Calculated properties

When the Mg$_2$La$_3$In$_4$(001) surface (C2/m, no. 12) (17.2-Å-thick slab) is calculated with r²SCAN, the work function is 3.28 eV.
We ran HSE on the (110) surface of Ca2LaCu (P4mm) (7.6 Å film) and found that its work function is 2.86 eV.
We ran GGA-PBEsol on the Ag$_4$SnSe$_5$(001) surface (I4/m, no. 87) (5.5-Å-thick slab) and found that its work function is 5.36 eV.
When the VMo(110) surface (Pm$\bar{3}$m, no. 221) (12.9-Å-thick slab) is calculated with r2SCAN+rVV10, the work function is 4.79 eV.
When the (110) surface of Nb2VW (Fm-3m) (9.0 Å film) is calculated with HSE, the work function is 4.72 eV.
We ran v2-sregTM on the GaAl$_2$PAs$_2$(001) surface (Immm, no. 71) (22.7-Å-thick slab) and found that its work function is 4.72 eV.
When the VMoAs$_4$(010) surface (Cm, no. 8) (6.5-Å-thick slab) is calculated with r2SCAN+SOC, the work function is 4.75 eV.
We ran r2SCAN+D3(BJ) on a 2D sheet of Hf$_2$NbTe$_2$ (I4/mmm, no. 139) (3-layer slab) and found that its work function is 3.94 eV.
When the Pd$_8$Si$_2$P(110) surface (C2/m, no. 12) (3.9-Å-thick slab) is calculated with HSEsol, the work function is 4.70 eV.
When the V$_4$Rh(010) surface (C2/m, no. 12) (4.1-Å-thick slab) is calculated with r2SCAN+SOC, the work function is 4.51 eV.
When a (11$\bar{2}$0)-oriented slab of GdPtP (roughly 10 Å in thickness, outermost Gd sites occupied by La) is calculated with PBEsol+U+D3(BJ), the work function is 3.55 eV.
We ran GGA-PBEsol on the (10-10) surface of PdRhSe3 (R-3) (5.5 Å film) and found that its work function is 5.24 eV.
When the Zr$_2$Ni$_3$Sn$_2$(11$\bar{2}$0) surface (R3m, no. 160) (6.5-Å-thick slab) is calculated with HSE, the work function is 4.11 eV.
When the (100) surface of Y3Ge2 (P4/mbm) (3.8 Å film) is calculated with HISS, the work function is 3.18 eV.
We ran HSE03 on the (100) surface of TaNbWSi6 (Fmm2) (9.2 Å film) and found that its work function is 4.06 eV.
We ran GGA-PBEsol on the Hf$_3$PtCu$_2$Zn$_3$(10$\bar{1}$0) surface (P$\bar{6}$2m, no. 189) (11.8-Å-thick slab) and found that its work function is 3.91 eV.
We ran r2SCAN+SOC on the Pt$_4$Pd$_4$Bi(110) surface (I4/mmm, no. 139) (12.0-Å-thick slab) and found that its work function is 5.38 eV.
We ran vdW-DF3-opt2 on the Au$_2$In$_2$SnBi(11$\bar{2}$0) surface (R3m, no. 160) (9.3-Å-thick slab) and found that its work function is 4.41 eV.
When the Y$_2$Ni$_2$Te(11$\bar{2}$0) surface (P$\bar{6}$m2, no. 187) (4.0-Å-thick slab) is calculated with HSE, the work function is 3.76 eV.
We ran HSE on a (010)-oriented slab of HfCo$_6$Zn$_5$ (film thickness ~12 Å, {110}-oriented with respect to the parent cubic axes) (remark: doubtful: a missing or small moment may come from starting with too little spin, or none) and found that its work function is 4.58 eV.
We ran GGA-PBEsol on the BaIn$_3$Bi$_2$(110) surface (C2/m, no. 12) (10.6-Å-thick slab) and found that its work function is 3.45 eV.
We ran r²SCAN on the La$_2$Sb(010) surface (Pnma, no. 62) (10.1-Å-thick slab) and found that its work function is 2.99 eV.
When the V$_3$Al(110) surface (P4/mmm, no. 123) (8.6-Å-thick slab) is calculated with HSE, the work function is 4.76 eV.
We ran r2SCAN+D3(BJ)-ATM on the (11-20) surface of Ti2Ta2Ru3Cu (R3m) (8.7 Å film) and found that its work function is 4.50 eV.
When a (001) film of SrCuSn2 (about 9 Å thick, with Pb for the outermost Sn) is calculated with HSE, the work function is 3.90 eV.
We ran r²SCAN on the (11-20) surface of Sc4Pt3Ga (R-3m) (4.6 Å film) and found that its work function is 3.61 eV.
When a (0001)-oriented slab of Fe (roughly 8 Å in thickness, outermost Fe sites occupied by Ag) is calculated with AM05, the work function is 4.80 eV.
When a (101)-oriented slab of EuRu$_2$As$_2$ (roughly 8 Å in thickness, outermost As sites occupied by Sb) is calculated with GGA-PBEsol, the work function is 4.58 eV.
We ran HSE on the MnCo$_4$Ga$_5$(110) surface (P4/mmm, no. 123) (5.9-Å-thick slab) (remark: doubtful) and found that its work function is 4.29 eV.
When the BaZnGa(010) surface (Pnma, no. 62) (9.7-Å-thick slab) is calculated with LDA, the work function is 2.67 eV.
We ran GGA-PBEsol on the (110) surface of Zr2InAl (Pmmm) (10.0 Å film) and found that its work function is 4.20 eV.
We ran MS1 on a 2D sheet of ordered ZrSe$_{0.5}$Te$_{1.5}$ (Pm, no. 6) (1-layer-thick film) and found that its work function is 4.87 eV.